Computed values

[optB88-vdW//rev-vdW-DF2] the reaction Si2Cl6* → 2 SiCl3* on Ni/Si-terminated NiSi(111) precovered with 5.2 Cl per nm², 1.16 nm² cell (remark: the same calculation in rev-vdW-DF2 missed its lab check on clean surfaces' barriers; the search may have missed a lower arrangement of the layer; only an estimate, as no saddle converged; the clean surface's value is doubtful): transition-state energy relative to that on the clean surface, both referenced to the gas phase = 1.94 eV
[r²SCAN] interstitial hydrogen in amorphous indium tin zinc oxide (In:Sn:Zn = 3:1:2), 145-atom sample no. 5 (remark: a learned potential made the glass; not checked against measurements): mean energy over all O sites relative to the most stable form found, charge +1 = 0.88 eV, spread (standard deviation) of the site energies over all O sites, charge state +1 = 0.38 eV
[LAK on r²SCAN geometries] amorphous indium gallium zinc oxide with an atomic ratio of In:Ga:Zn = 1:2:1, O atom (bonded to 2 In and 1 Ga; 3.11 Å from the defect) at interstitial H (charge -1; as a hydroxyl; nearest metals Ga at 2.3 Å, Ga at 2.3 Å, Zn at 2.8 Å, Zn at 3.0 Å and In at 3.0 Å) (remark: such values missed their lab check; a learned potential made the glass; metals trap two of the electrons, and in HSE06 such forms are almost never as stable as charge +1; includes a lasting rearrangement of the glass): oxygen-17 quadrupolar coupling C_Q = 3.60 MHz
[r²SCAN] Si, substitutional Au atom neighboring a substitutional Se atom, in its lowest form at each charge (remark: the spin is unsure): transition level ε(+/0) measured from the VBM = 0.34 eV, pressure dependence of the (+1/0) level above EV, d(ET − EV)/dP = -4 meV/GPa, pressure coefficient of EC − ε(+1/0) = -14 meV/GPa
[HSE06-D3(BJ)//r²SCAN+rVV10] clean (110) face of GeO2 in the tetragonal rutile structure, etch step CH3F(g) → CH3 (on 1 O) + F (on 1 Ge) (CH3F breaking its C-F bond), 1.07 nm² cell (remark: not checked against measurements; sensitive to the slab's thickness): activation energy from the adsorbed state = 1.71 eV, TS energy relative to isolated reactants = 1.01 eV, reverse barrier height = 2.92 eV
[ωB97X-D3(BJ)] protonolysis reaction SiBr3F(g) + HF(g) → SiBr2F2(g) + HBr(g): entropy of activation at 298 K with respect to the free reactants (singlet channel, 1 bar standard state) = -141.2 J/(mol K), zero-point energy correction to the activation enthalpy from separated reactants (singlet pathway) = 1.1 kJ/mol
[RPBE] Si DB backed by three O atoms near the Si(110)/SiO2 interface, 4.3 Å into the amorphous SiO2 from interface 2, total charge 0, reaction: Si• + H2O → Si-OH + H (remark: one path at one site in one model; an end point may not be fully relaxed; more than one step, with one saddle converged; the path dips below its end; not checked against measurements): reverse reaction barrier = 0.28 eV
[rev-vdW-DF2//r²SCAN+rVV10] SiO2(101) surface in the α-cristobalite phase with a silanol number of 4.9 OH/nm² (single silanols), etch step (*NH)SiF2(CH3) + HF(g) + H2O(g) → *NH2 + H2O(g) + SiF3(CH3)(g) (HF breaking the last Si-N back bond, with H2O as the proton's relay), 1.63 nm² cell (remark: not checked against measurements): E(slab with both reactants co-adsorbed) − E(slab) − ΣE(isolated molecules) = -1.32 eV, reaction energy ΔEr (free reactants → free products) = -0.50 eV, rxn energy (sep. reactants → sep. products, best site found) = -0.64 eV, energy of the adsorbed products relative to the separated reactants = -1.25 eV, ΔE_des for removal of both gas-phase products = 0.75 eV
[harmonic transition-state theory on RPBE//rev-vdW-DF2] the reaction cyclo[CH(SiH)CHCHCHCH]* → cyclo[CH(Si)CHCHCHCH]* + H* on Si-terminated HfSi(210) (axes b < c < a): log10 k_fwd (s⁻¹) at 200 °C = 6.7, log10 k_fwd (s⁻¹) at 300 °C = 7.9, log10 k_fwd (s⁻¹) at 400 °C = 8.7, log10 of the reverse rate coefficient in s⁻¹ per surface site at 300 °C, for unit coverages of the reacting species = 11.1
[r²SCAN] sapphire (Al2O3), Y substituting for Al neighboring an interstitial H atom, in its lowest form at each charge (remark: not checked against measurements): transition level ε(+/-) measured from the VBM = 4.39 eV, pressure dependence of the (+1/-1) level above EV, d(ET − EV)/dP = 7 meV/GPa, pressure coefficient of EC − ε(+1/-1) = 43 meV/GPa
[LAK on r²SCAN geometries] amorphous indium gallium zinc oxide with an atomic ratio of In:Ga:Zn = 2:1:3, O atom (bonded to 1 In, 2 Ga and 1 Zn at 1.87 to 2.57 Å), defect-free, quenched sample 6 (remark: such values missed their lab check; a learned potential made the glass): oxygen-17 quadrupolar coupling C_Q = 3.07 MHz
[binary-encounter-Bethe (BEB) theory on G0W0 levels//ωB97X-D3(BJ)] gaseous InF(OH)2, name: fluorodihydroxoindium (remark: not checked against measurements): electron-impact ionisation rate coefficient for Maxwellian electrons at kT = 2 eV = 8.5e-17 m³/s, electron-impact ionisation rate coefficient for Maxwellian electrons at kT = 3 eV = 9.6e-16 m³/s, electron-impact ionisation rate coefficient for Maxwellian electrons at kT = 5 eV = 7.9e-15 m³/s, electron-impact ionisation rate coefficient for Maxwellian electrons at kT = 10 eV = 4.9e-14 m³/s
[r²SCAN+rVV10] F-covered Ag(100) at a coverage of 12.0 F atoms/nm², starting from the clean surface, 1.33 nm² cell (remark: a rebuilt layer, which a real surface needn't reach; this method missed its lab check on level shifts): work function Φ = 5.88 eV, Φ(modified) − Φ(unmodified) = 1.61 eV
[r²SCAN+rVV10 with HSE06 band edges] α-GeSe (space group Pnma), Ce substituting for Ge (remark: a further charge may be stable; not checked against measurements): upper limit of the stable charge-state range = 1 e, minimum stable charge state = 0.00 e
[r²SCAN] amorphous indium gallium zinc oxide with an atomic ratio of In:Ga:Zn = 5:1:6, Ga atom (with a share of the trapped electrons; neighbours O at 1.91, 1.93 and 1.98 Å; nearest metal Zn at 2.42 Å; 1.71 Å from the defect) at an O vacancy with one H 2.0 Å away (charge -1; as H on metal; the missing O was bonded to 1 In, 1 Ga and 1 Zn; the metals nearest to the vacant site are Zn at 1.6 Å, Ga at 1.7 Å, In at 2.3 Å, Zn at 3.4 Å and In at 3.4 Å) (remark: such values missed their lab check; a learned potential made the glass; it may ionize in a larger cell; metals trap two of the electrons, and in HSE06 such forms are almost never as stable as charge +1): ⁷¹Ga NMR quadrupolar coupling parameter C_Q = -22.6 MHz, electric-field-gradient (EFG) asymmetry η = 0.78
[r²SCAN] amorphous indium gallium zinc oxide with an atomic ratio of In:Ga:Zn = 3:1:1, O atom (bonded to 4 In; 3.47 Å from the defect) at an O vacancy holding one H (charge +1; as H on metal; the missing O was bonded to 2 In and 2 Zn; nearest metals Zn at 1.7 Å, Zn at 1.8 Å, In at 2.5 Å, In at 2.7 Å and Zn at 3.6 Å) (remark: not checked against measurements; a learned potential made the glass; without the cell's charged background, about 0.2 eV higher per unit of positive charge; with the core hole its sign may differ): initial-state contribution to the O 1s binding energy shift from the average over O atoms in the defect-free film = 0.76 eV, O 1s BE shift (initial state only, same atom, defective minus pristine) = 0.15 eV
[one-shot HSE06 on r²SCAN+rVV10 orbitals and geometries] free-standing (001) slab of polar orthorhombic (Pca21) ZrO2 with 6 cation layers, polar axis c, 1×2 cell, with 2 × (OH⁻ added on the positive face and H⁺ added on the negative face), doped with 2 Sc for Zr and 1 O vacancy per 53 Å² cell, dopants in the outermost cation layer at the polarization's positive face (remark: not checked against measurements; includes a lasting rearrangement of the host): solution energy of scandium for host + bixbyite Sc2O3 → Sc-doped host + monoclinic ZrO2 = 0.017 eV per Sc
[PBEsol on HSE06 geometries] AlN (aluminum nitride), Ge substituting for Al neighboring O substituting for N, charge +1, spin 1/2, about Cs symmetry, nucleus: N with 1 Ge at 1.90 Å and 3 Al at 1.90 to 1.93 Å, 1.9 Å from the atom with the most spin (remark: this charge is never the stable one): a_iso(¹⁴N) = 28.7 MHz, dipolar hyperfine coupling T of ¹⁴N (A∥ = A_iso + 2T) = 5.20 MHz, ¹⁴N quadrupole coupling constant e²qQ/h = 1.74 MHz, net spin within the atom's Voronoi cell = 0.107 electrons
[HSE06] amorphous indium gallium oxide (In:Ga = 1:5 in atomic ratio) with interstitial chlorine, at a site where it rests at charge -1 as a chloride ion, with Cl bonded to In at 2.52 Å, Ga at 2.66 Å, Fermi level at the conduction band minimum, against ½Cl2 (remark: a learned potential made the glass; not checked against measurements; one site in one model; includes a lasting rearrangement of the glass): formation energy of the defect in the -1 charge state = -1.00 eV
[PBEsol on HSE06 geometries] monoclinic Ga2O3, Ca substituting for Ga neighboring an interstitial H atom, charge +1, spin 1/2, on the Ga site with 6 O at a mean 2.00 Å, about C1 symmetry, nucleus: Ga with 4 O at 1.80 to 1.90 Å, 1.9 Å from the atom with the most spin: e²qQ/h for ⁶⁹Ga = 26.8 MHz, net spin within the atom's Voronoi cell = -0.003 electrons
[r²SCAN] grain boundary diffusion of C along the Σ5 (310)[001] symmetric tilt grain boundary in fcc Au (remark: this method missed its lab check): carbon interstitial migration energy in the [001] direction = 0.56 eV, carbon interstitial migration energy in the [1-30] direction = 0.64 eV
[HSE06-D3(BJ)//r²SCAN+rVV10] clean GaP(110) surface, etch step *GaCl + Cl2(g) → *GaCl-Cl + Cl (on 1 P), where Cl is shared with Ga (Cl2 splitting its Cl-Cl bond; once the site has reacted with 1 Cl2), 1.25 nm² cell (remark: not checked against measurements): reactant adsorption energy (negative if bound) = -0.52 eV, ΔE_rxn from isolated reactants to product = -2.02 eV
[r²SCAN+rVV10 + harmonic transition-state theory on rescaled rev-vdW-DF2 geometries and vibrations] outward diffusion of B at the Al-terminated γ-TiAl(110) surface, indices of the four-atom cell, 1.5 B atoms/nm², from its most stable site up to 2.15 Å deep to that on the surface (remark: not checked against measurements; the slab may have a lower magnetic state): log10 of the rate coefficient in 1/s at 200 °C = -6.8, log10 of the rate coefficient in 1/s at 300 °C = -3.3, log10 of the rate coefficient in 1/s at 400 °C = -0.8
[r²SCAN] 4H-SiC, Ti substituting for Si neighboring an interstitial F atom, 4H polytype, charge +1, on the Si site with 4 C at 1.88 to 1.89 Å (remark: such values missed their lab check): initial-state chemical shift of the C 1s binding energy with respect to the defect-free host, averaged over 3 atoms located 2.1 Å from the center of the defect = -0.02 eV, initial-state shift in C 1s core-electron binding energy (ΔCEBE) from its perfect-crystal value, for a single atom 2.4 Å from the defect center = 2.17 eV, initial-state shift in C 1s core-electron binding energy (ΔCEBE) from its perfect-crystal value, for a single atom 3.0 Å from the defect center = 1.59 eV, initial-state shift in Si 2p core-electron binding energy (ΔCEBE) from its perfect-crystal value, for a single atom 3.1 Å from the defect center = 0.31 eV, mean Si 2p BE shift vs. defect-free bulk in the initial-state approximation (2 atoms 3.2 Å from the defect centre, lower-valued of 2 groups at this distance) = 0.31 eV, initial-state ΔEB(Si 2p) w.r.t. perfect crystal (avg. of 3 atoms at r = 3.2 Å from defect center, higher-valued of 2 site types at this r) = 0.47 eV